Computed values

Within r2SCAN-L, Zr₆WPt [No. 139] is found to have a DOS near EF (about ±0.2 eV) of 1.148 states/eV per atom.

Within DFT-PBEsol, ordered Hf₀.₅Ti₀.₅Li [No. 99] is found to have a bulk modulus B0 of 36 GPa.

K2Mg2Si2O7 [P-31m] (at 4.5 GPa) was studied in DFT (LDA), where its mean atomic volume equals 11 Å^3/atom.

Within PET-MAD-S 1.6 (machine-learned potential), MoNb₆Pd [No. 139] is found to have a C44 of 44.74 GPa, a ν (Hill average) of 0.341, a longitudinal wave speed cL in a polycrystal of 4.899 km/s, a polycrystalline transverse sound velocity of 2.408 km/s and a Debye temperature derived from elastic moduli of 310.8 K.